Compound & Space group & System & Theory & Result \\
\hline
CoNi3Al2 & P4mm & Ga substituting for Al (next to 4 Co and 4 Ni), 1 in 8 & PBEsol & substitution energy 0.43 eV \\
Cs2In2As2O & C2/m & (010) surface, 10.8 Å film & r2SCAN & surface energy 0.48 J/m2 \\
Cd5Se3Te4Zn2 & P1 & neutral F interstitial, 28-atom cell, from the pure elements & PBEsol & defect formation energy -1.83 eV \\
Ba2MgSn6 & P-3m1 & (11-20) face, 13.9 Å film & vdW-DF & density of states within about 0.2 eV of the Fermi level 0.436 states/eV per atom \\
ordered In0.6Ga0.4Te & C2/m & - & r2SCAN & density of states within about 0.2 eV of the Fermi level 0.371 states/eV per atom \\
AuNi3Zn2 & P4/mmm & - & r2SCAN & density of states within about 0.2 eV of the Fermi level 0.421 states/eV per atom \\
Ti3TaCoAl5 & P4mm & neutral Al-on-Ti antisite (site 2 of 3), 40-atom cell & r2SCAN & density of states within about 0.4 eV of the Fermi level 0.612 states/eV per atom \\
HfS3SeSn & P-1 & substitutional As on the S site (site 1 of 3), 1 in 12 & rVV10 & substitution energy 1.92 eV \\